Computed values

formula; symmetry; case; theory; remark; result; expt.
TiGeO4; Cm, no. 8; -; optPBE-vdW; -; heat of formation -2.46 eV atom⁻¹; -
LaH2I; R-3m, no. 166; -; DD-r2SCANH; -; computed direct band gap 3.993 eV; -
Au2CuSn4 intermetallic; R-3m, no. 166; -; optB88-vdW; -; average DOS within approximately ±0.2 eV of the Fermi level 0.411 states/eV per atom; -
tin disulfide; -; nanosheet, -1.2% in-plane biaxial strain; r²SCAN; without LO-TO splitting; maximum zone-center phonon frequency (no LO-TO splitting) 370 cm-1; -
Ge2SnC2; C2/m; -; SOGGA; doubtful: the k-mesh, or the interpolation on it, may be too coarse; average DOS within approximately ±0.2 eV of the Fermi level 0.246 states/eV per atom; -
Ni3In2Sn3 intermetallic; R-3m, no. 166; -; MACE-MPA-0 (machine-learned potential); -; lowest optical phonon frequency at Γ (imaginary shown as negative) -88.57 cm-1; -
Hg3Sn3Se4Te2; C2/m, no. 12; -; rMS-RPBEl; doubtful: it includes the strain energy of another functional's geometry; heat of formation -0.14 eV atom⁻¹; -
cadmium cobalt rhodium oxide CdCoRhO4; Pnma, no. 62; -; PBE+U; -; magnetic moment per atom 0.00 μB per atom; -
MgTe; P-3m1; -; M06; -; computed bandgap 3.45 eV; MgTe (zincblende, F-43m): band gap 3.4 eV (direct, low temperature)
zirconium indium nitride Zr3InN2; P63/mmc, no. 194; -; PET-OMAD-S (machine-learned potential); -; "C44 92.99 GPa; isotropic Poisson ratio (VRH) 0.254; longitudinal acoustic velocity (polycrystalline average) 5.995 km/s; polycrystalline transverse sound velocity 3.445 km/s; Debye temperature from elastic constants 459.4 K"; -
TaCo2 intermetallic; Fd-3m, no. 227; constrained to the PuCo2 lattice; rev-vdW-DF2; -; magnetic moment per atom 0.25 μB per atom; -
MnCoTiSi2; I-4m2; -; SOGGA; -; "average DOS within approximately ±0.2 eV of the Fermi level 0.944 states/eV per atom; spin polarization near EF -44.26 %; maximum spin magnetic moment on a single atom 1.888 μB"; -